Ca2Ir2GaAl (C2/c), (001) surface, 8.3 Å film; DFT-r2SCAN; density of states N(E) averaged over approximately EF ± 0.2 eV 0.501 states/eV per atom
CoNi2Al2, (10-11) film, thickness: approx. 9 Å, indexing: ordered cell, substitution: Cu for outermost Al; DFT-r2SCAN; density of states N(E) averaged over approximately EF ± 0.2 eV 0.721 states/eV per atom; spin polarisation of the electronic states near the Fermi level -43.19 %; maximum site-projected spin moment 1.732 μ_B
Cd3Hg2SeTe4 (R3m); r²SCAN+D3(BJ)-ATM (remark: doubtful: the gap is so narrow that the bands may be inverted); average electron effective mass 0.03 m0
YNiAl5 (P4/mmm), Hf_Y center, 1 of 4 replaced; DFT-r2SCAN; energy of substitution 0.2 eV
Sc10Sb3Te3 (P-62m); DFT-PBEsol; density of states N(E) averaged over approximately EF ± 0.4 eV 0.791 states/eV per atom
Mg3AuN (Pm-3m), neutral Au-on-Mg antisite, 40-atom cell; MS-B86bl; density of states N(E) averaged over approximately EF ± 0.4 eV 0.308 states/eV per atom
ScHfAu4, (010) film, ~9 Å slab cut parallel to {100} of the tetragonal parent structure, with Hg occupying the outermost Au sites; WC; density of states N(E) averaged over approximately EF ± 0.2 eV 0.602 states/eV per atom
Ba2SrAg6 (P-31m), neutral C_i center, 27-site supercell, all Δμ = 0 relative to the elemental phases; r²SCAN+D3(BJ)-ATM+SOC (remark: doubtful: it includes the strain energy of another functional's geometry); E_f 3.3 eV
stannite-type Cu2HgSnSe4, Fe_Sn center, 1 of 4 replaced; r²SCAN+rVV10; total spin magnetic moment of the cell 4 μ_B; maximum site-projected spin moment 3.563 μ_B
Pd2ZnIn2 (P4/mbm), (100)-oriented surface, 6.9 Å thick; DFT-HSE06 (remark: doubtful: it includes the strain energy of another functional's geometry); surface formation energy 1.3 J/m²
SnGe2Si3N8 (R-3m); GW (G₀W₀@HSE06); theoretical largest eigenvalue gap in the neighborhood of the Fermi level 3.634 eV; theoretical ε(lowest unoccupied) − ε(highest occupied) 3.634 eV
Cs2Cd2AsBi (P4mm), neutral As vacancy, 24-atom cell; SG4; density of states N(E) averaged over approximately EF ± 0.4 eV 0.181 states/eV per atom
TaRuPd2 (P4/mmm), Ni_Ru center, 1 of 8 replaced; DFT-PBEsol; density of states N(E) averaged over approximately EF ± 0.4 eV 0.579 states/eV per atom
BaAu2AlSn (P4/nmm), neutral V_Sn center, 30-atom host supercell; optB88-vdW; density of states N(E) averaged over approximately EF ± 0.4 eV 0.481 states/eV per atom
Zr2TiNbN4 (P-6m2), (11-20)-oriented surface, 4.6 Å thick; DFT-PBEsol; density of states N(E) averaged over approximately EF ± 0.2 eV 0.799 states/eV per atom
Mg3Pd3Ga2 (Cmcm), (001)-oriented surface, 19.6 Å thick; DFT-HSE06; density of states N(E) averaged over approximately EF ± 0.2 eV 0.281 states/eV per atom
ZrTiPt2Si2 (Pmc2_1); DFT-r2SCAN; mean atomic volume 16 Å³ per atom
Y4ScS4 (I4/m), (101)-oriented surface, 9.1 Å thick; vdW-DF-cx (remark: doubtful: it includes the strain energy of another functional's geometry); surface formation energy 1.3 J/m²
CdIn2O4 (I4_1/amd), Na_Cd center, 1 of 4 replaced; OFR2; total spin magnetic moment of the cell 1 μ_B; maximum site-projected spin moment 0.113 μ_B
MoNiCu (P-6m2), neutral V_Ni center, 36-site supercell, all Δμ = 0 relative to the elemental phases; DFT-r2SCAN; E_f 2.2 eV
SnPtS3Se (C2/m), neutral Pt-on-Sn antisite (next to 4 S and 2 Se), 48-atom cell, from the pure elements; vdW-DF-cx (remark: doubtful: it includes the strain energy of another functional's geometry); E_f 0.1 eV
ZrNi2Sn (P6_3/mmc); MACE-MPA-0 (machine-learned potential) (remark: without LO-TO splitting); highest phonon wavenumber at q = 0 (without LO–TO splitting) 230 cm^-1
SrRh4P3 (P4/mmm), neutral V_Rh center, 32-site supercell, all Δμ = 0 relative to the elemental phases; r²SCAN-L (remark: doubtful: it includes the strain energy of another functional's geometry); E_f 1.7 eV
Au2Cu3Zn3 (Pmmm), neutral Au vacancy, 32-atom cell; DFT-r2SCAN; density of states N(E) averaged over approximately EF ± 0.4 eV 0.281 states/eV per atom